crystal; case; method; remark; distance of closest approach (at 1000 eV) [Å]; distance of closest approach (at 3000 eV) [Å]
pair of neutral Zr atoms in vacuum; head-on impact, CM-frame energies, lowest electronic state obtained; scalar-relativistic PBE0; not checked against measurements; 0.652; 0.4659